Computed values

| Compound | Case | Method | Remark | Result |
|---|---|---|---|---|
| gaseous CoCp(CNMe) | name: (cyclopentadienyl)(methyl isocyanide)cobalt | binary-encounter-Bethe (BEB) theory on G0W0 levels//ωB97X-D3(BJ) | not checked against measurements | total electron-impact ionization cross section Q_ion(8 eV) 0.408 Å²; total electron-impact ionization cross section Q_ion(10 eV) 1.44 Å²; total electron-impact ionization cross section Q_ion(12 eV) 2.47 Å²; total electron-impact ionization cross section Q_ion(15 eV) 4.94 Å²; total electron-impact ionization cross section Q_ion(20 eV) 9.53 Å²; total electron-impact ionization cross section Q_ion(30 eV) 16.5 Å² |
| gaseous ScCp3 | name: tris(cyclopentadienyl)scandium | binary-encounter-Bethe (BEB) theory on G0W0 levels//ωB97X-D3(BJ) | not checked against measurements | total electron-impact ionization cross section Q_ion(8 eV) 0.316 Å²; total electron-impact ionization cross section Q_ion(10 eV) 2.07 Å²; total electron-impact ionization cross section Q_ion(12 eV) 4.38 Å²; total electron-impact ionization cross section Q_ion(15 eV) 9.22 Å²; total electron-impact ionization cross section Q_ion(20 eV) 17.9 Å²; total electron-impact ionization cross section Q_ion(30 eV) 30.3 Å² |
| gaseous Ti(NMe2)3(SMe) | name: tris(dimethylamido)(methanethiolato)titanium | binary-encounter-Bethe (BEB) theory on Hartree-Fock orbitals with an ωB97M-V threshold | not checked against measurements | total electron-impact ionization cross section Q_ion(8 eV) 0.0651 Å²; total electron-impact ionization cross section Q_ion(10 eV) 0.779 Å²; total electron-impact ionization cross section Q_ion(12 eV) 2.35 Å²; total electron-impact ionization cross section Q_ion(15 eV) 5.24 Å²; total electron-impact ionization cross section Q_ion(20 eV) 12.1 Å²; total electron-impact ionization cross section Q_ion(30 eV) 22.5 Å² |
| gaseous Co(CO) | name: carbonylcobalt | binary-encounter-Bethe (BEB) theory on G0W0 levels//ωB97X-D3(BJ) | not checked against measurements; spin-contaminated | total electron-impact ionization cross section Q_ion(8 eV) 0.124 Å²; total electron-impact ionization cross section Q_ion(10 eV) 0.591 Å²; total electron-impact ionization cross section Q_ion(12 eV) 1.14 Å²; total electron-impact ionization cross section Q_ion(15 eV) 1.84 Å²; total electron-impact ionization cross section Q_ion(20 eV) 3.22 Å²; total electron-impact ionization cross section Q_ion(30 eV) 5.25 Å² |
| gaseous V(SiH3)3 | name: tris(silyl)vanadium | binary-encounter-Bethe (BEB) theory on G0W0 levels//ωB97X-D3(BJ) | not checked against measurements | total electron-impact ionization cross section Q_ion(8 eV) 0.129 Å²; total electron-impact ionization cross section Q_ion(10 eV) 1.09 Å²; total electron-impact ionization cross section Q_ion(12 eV) 2.48 Å²; total electron-impact ionization cross section Q_ion(15 eV) 5.72 Å²; total electron-impact ionization cross section Q_ion(20 eV) 10.8 Å²; total electron-impact ionization cross section Q_ion(30 eV) 16.8 Å² |
| gaseous Mo(NMe2)4 | name: tetrakis(dimethylamido)molybdenum | binary-encounter-Bethe (BEB) theory on G0W0 levels//ωB97X-D3(BJ) | not checked against measurements | total electron-impact ionization cross section Q_ion(8 eV) 1.06 Å²; total electron-impact ionization cross section Q_ion(10 eV) 2.93 Å²; total electron-impact ionization cross section Q_ion(12 eV) 5.06 Å²; total electron-impact ionization cross section Q_ion(15 eV) 9.49 Å²; total electron-impact ionization cross section Q_ion(20 eV) 19.0 Å²; total electron-impact ionization cross section Q_ion(30 eV) 32.1 Å² |
| gaseous WI | name: tungsten monoiodide | binary-encounter-Bethe (BEB) theory on G0W0 levels//ωB97X-D3(BJ) | not checked against measurements | total electron-impact ionization cross section Q_ion(8 eV) 0.0305 Å²; total electron-impact ionization cross section Q_ion(10 eV) 0.986 Å²; total electron-impact ionization cross section Q_ion(12 eV) 2.87 Å²; total electron-impact ionization cross section Q_ion(15 eV) 5.53 Å²; total electron-impact ionization cross section Q_ion(20 eV) 8.57 Å²; total electron-impact ionization cross section Q_ion(30 eV) 11.7 Å² |
| gaseous Ru(C6H6) | name: (benzene)ruthenium | binary-encounter-Bethe (BEB) theory on Hartree-Fock orbitals with an ωB97M-V threshold | not checked against measurements | total electron-impact ionization cross section Q_ion(8 eV) 0.912 Å²; total electron-impact ionization cross section Q_ion(10 eV) 2.15 Å²; total electron-impact ionization cross section Q_ion(12 eV) 3.64 Å² |
| gaseous Hf(MeCp)(NMe2)2 | name: bis(dimethylamido)(methylcyclopentadienyl)hafnium | binary-encounter-Bethe (BEB) theory on G0W0 levels//ωB97X-D3(BJ) | not checked against measurements | total electron-impact ionization cross section Q_ion(8 eV) 0.890 Å²; total electron-impact ionization cross section Q_ion(10 eV) 2.63 Å²; total electron-impact ionization cross section Q_ion(12 eV) 4.69 Å²; total electron-impact ionization cross section Q_ion(15 eV) 8.76 Å²; total electron-impact ionization cross section Q_ion(20 eV) 17.1 Å²; total electron-impact ionization cross section Q_ion(30 eV) 28.7 Å² |
| gaseous GaH(NH3) | name: amminehydridogallium | binary-encounter-Bethe (BEB) theory on G0W0 levels//ωB97X-D3(BJ) | not checked against measurements | total electron-impact ionization cross section Q_ion(8 eV) 0.284 Å²; total electron-impact ionization cross section Q_ion(10 eV) 1.05 Å²; total electron-impact ionization cross section Q_ion(12 eV) 1.79 Å²; total electron-impact ionization cross section Q_ion(15 eV) 2.88 Å²; total electron-impact ionization cross section Q_ion(20 eV) 4.43 Å²; total electron-impact ionization cross section Q_ion(30 eV) 6.43 Å² |
| gaseous TiCpBr2 | name: dibromo(cyclopentadienyl)titanium | binary-encounter-Bethe (BEB) theory on Hartree-Fock orbitals with an ωB97M-V threshold | not checked against measurements; its ionization threshold is unsure | total electron-impact ionization cross section Q_ion(8 eV) 0.00232 Å²; total electron-impact ionization cross section Q_ion(10 eV) 0.166 Å²; total electron-impact ionization cross section Q_ion(12 eV) 1.19 Å² |
| gaseous Sc(NEtMe)2(OH) | name: bis(ethylmethylamido)(hydroxo)scandium | binary-encounter-Bethe (BEB) theory on G0W0 levels//ωB97X-D3(BJ) | not checked against measurements | total electron-impact ionization cross section Q_ion(8 eV) 0.0342 Å²; total electron-impact ionization cross section Q_ion(10 eV) 0.822 Å²; total electron-impact ionization cross section Q_ion(12 eV) 1.99 Å²; total electron-impact ionization cross section Q_ion(15 eV) 5.09 Å²; total electron-impact ionization cross section Q_ion(20 eV) 11.6 Å²; total electron-impact ionization cross section Q_ion(30 eV) 20.8 Å² |
| gaseous P(OEt)2 | name: diethoxophosphorus | binary-encounter-Bethe (BEB) theory on G0W0 levels//ωB97X-D3(BJ) | not checked against measurements | total electron-impact ionization cross section Q_ion(8 eV) 0.0558 Å²; total electron-impact ionization cross section Q_ion(10 eV) 0.330 Å²; total electron-impact ionization cross section Q_ion(12 eV) 0.789 Å²; total electron-impact ionization cross section Q_ion(15 eV) 2.37 Å²; total electron-impact ionization cross section Q_ion(20 eV) 6.24 Å²; total electron-impact ionization cross section Q_ion(30 eV) 12.2 Å² |
| gaseous CoF(iPr-amd) | name: (N,N'-diisopropylacetamidinato)fluorocobalt | binary-encounter-Bethe (BEB) theory on Hartree-Fock orbitals with an ωB97M-V threshold | not checked against measurements; its ionization threshold is unsure | total electron-impact ionization cross section Q_ion(8 eV) 0.00962 Å²; total electron-impact ionization cross section Q_ion(10 eV) 0.248 Å²; total electron-impact ionization cross section Q_ion(12 eV) 0.648 Å²; total electron-impact ionization cross section Q_ion(15 eV) 2.17 Å²; total electron-impact ionization cross section Q_ion(20 eV) 7.24 Å²; total electron-impact ionization cross section Q_ion(30 eV) 15.7 Å² |
| gaseous In(vinyl) | name: vinylindium | binary-encounter-Bethe (BEB) theory on G0W0 levels//ωB97X-D3(BJ) | not checked against measurements | total electron-impact ionization cross section Q_ion(8 eV) 0.0559 Å²; total electron-impact ionization cross section Q_ion(10 eV) 0.628 Å²; total electron-impact ionization cross section Q_ion(12 eV) 1.47 Å²; total electron-impact ionization cross section Q_ion(15 eV) 2.88 Å²; total electron-impact ionization cross section Q_ion(20 eV) 5.02 Å²; total electron-impact ionization cross section Q_ion(30 eV) 7.84 Å² |
| gaseous Ta(NtBu)Br | name: bromo(tert-butylimido)tantalum | binary-encounter-Bethe (BEB) theory on G0W0 levels//ωB97X-D3(BJ) | not checked against measurements; a ground state's spin is unsure; spin-contaminated | total electron-impact ionization cross section Q_ion(8 eV) 0.233 Å²; total electron-impact ionization cross section Q_ion(10 eV) 0.953 Å²; total electron-impact ionization cross section Q_ion(12 eV) 2.26 Å²; total electron-impact ionization cross section Q_ion(15 eV) 5.48 Å²; total electron-impact ionization cross section Q_ion(20 eV) 11.1 Å²; total electron-impact ionization cross section Q_ion(30 eV) 18.3 Å² |